Task: estimate the MS0 result for the (001) surface of Ir2Rh in I4/mmm (11.4 Å film).
Answer: computed band gap 0.00 eV